Within r2SCAN, orthorhombic ZrPd2In2 (Pmmn, #59) is found to have an absorption of a small sphere in water (400 to 700 nm) of 16 μm²/μm³ and an absorption of a small sphere in water (700 to 1350 nm) of 5.6 μm²/μm³.
Within r2SCAN, tetragonal ScZr4P5 (I4/mmm, #139) is found to have a mean Bader charge (Sc) of 1.67 e, a mean Bader charge (Zr) of 1.77 e and a mean Bader charge (P) of -1.75 e.
Within r2SCAN, YMg14Nb (Amm2) is found to have a formation energy of 0.1 eV/atom.
Within r2SCAN, orthorhombic LaPO (Cmcm, #63) is found to have an interband ε2 (3 eV) of 4.0 and an interband ε2 (5 eV) of 5.2.
Within r2SCAN, monoclinic GdP7 (P2_1/c, #14) is found to have an electrons per atom (filled shells, Gd 5d) of 1.9, a band centre from the valence band top (filled shells, Gd 5d) of -2.81 eV, an electrons per atom (filled shells, Gd 4f) of 7.1, a band centre from the valence band top (filled shells, Gd 4f) of -5.24 eV, an electrons per atom (filled shells, P 3p) of 3.4 and a band centre from the valence band top (filled shells, P 3p) of -4.04 eV.
Within r2SCAN shifted to the HSE06 gap, KCrP2S7 (C2) is found to have a refractive index at 589 nm (perpendicular to the ab plane) of 2.23, a refractive index at 589 nm (along b) of 2.41 and a refractive index at 589 nm (along a) of 2.46.
monoclinic C12H8Cl2N2 (P2_1/c, #14) was studied in r2SCAN+rVV10, where its bulk modulus equals 12 GPa.
Within r2SCAN, tetragonal Hf4AgZn (P4/mmm, #123) is found to have a permittivity at 633 nm (ε1) of 4.0 and a permittivity at 633 nm (ε2) of 22.
Within r2SCAN, tetragonal NiPdZn6 (P4/mmm, #123) is found to have a plasma frequency of 8.16 eV, a rms Fermi velocity of 10.5 ×10⁵ m/s, a resistivity times mean free path of 7.86 ×10⁻¹⁶ Ω m², a lowest plasma frequency of 8.09 eV, a highest plasma frequency of 8.19 eV and a resistivity times mean free path along best axis of 7.75 ×10⁻¹⁶ Ω m².
triclinic LiZnBO3 (P-1, #2) was studied in r2SCAN, where its gap slope with pressure equals 50.5 meV/GPa, its theoretical gap slope with log volume equals -3.39 eV, its theoretical least direct gap slope with log volume equals -3.30 eV and its hydrostatic bulk modulus equals 67.1 GPa.
Within r2SCAN, LaMgCuZn (F-43m) is found to have a theoretical band gap of 0.0 eV.
Within r2SCAN+U, triclinic Ca8Fe5W3O24 (P-1, #2) is found to have a states at the Fermi level per eV per atom of its element (Ca 3d) of 0.004, a states at the Fermi level per eV per atom of its element (Fe 3d) of 0.74, a states at the Fermi level per eV per atom of its element (W 5d) of 0.045 and a states at the Fermi level per eV per atom of its element (O 2p) of 0.020.
Within r2SCAN, rhombohedral Ca2PdZn3 (R-3m, #166) is found to have a volume of 19 Å³/atom.
RbNaAgCl3 (P21/m) was studied in r2SCAN+rVV10, where its electron effective mass equals 0.63 m_e.
Within r2SCAN+U, rhombohedral ordered Na0.5Li0.5NiF3 (R3, #146) is found to have a mean Bader basin volume (Na) of 7.8 Å³, a mean Bader basin volume (Li) of 3.2 Å³, a mean Bader basin volume (Ni) of 8.8 Å³ and a mean Bader basin volume (F) of 13.5 Å³.
orthorhombic Ba2RhAu (Amm2, #38) was studied in r2SCAN (remark: metallic, and in good metals electrons carry most of the heat), where its bulk over shear modulus equals 2.28, its longitudinal sound speed equals 2.52 km/s, its transverse sound speed equals 1.32 km/s, its mean sound speed equals 1.48 km/s, its Debye temperature equals 141 K and its minimum lattice thermal conductivity equals 0.29 W/(m K).